{"formula": "Ag2PbSe2", "sg": "P-3m1, No. 164", "xc": "r2SCAN", "density [g/cm^3]": 7.830, "average nearest-neighbour interatomic distance [Å]": 2.809, "a-axis length [Å]": 4.401, "c [Å]": 7.345, "average distance from the Pb site to its 6 nearest neighbors [Å]": 3.085}
{"formula": "Sr2TaNbO7", "sg": "Cm", "case": "-1.5% biaxial strain in the (001) plane", "xc": "B1WC", "computed minimum direct energy gap [eV]": 5.808}
{"formula": "Zr3Si", "sg": "Pm-3n, No. 223", "xc": "HSE06", "density of states within about 0.4 eV of the Fermi energy [states/eV per atom]": 0.988}
{"formula": "Sr2Li2CoO2S2", "sg": "I4/mmm", "case": "+0.75% uniaxial strain along [001]", "xc": "PBEsol", "a-axis length [Å]": 3.807, "c [Å]": 19.21, "density [g/cm^3]": 4.105, "average nearest-neighbour interatomic distance [Å]": 2.280, "shortest O nearest-neighbour distance [Å]": 1.904, "maximum distance from O to its first-shell neighbors [Å]": 1.904}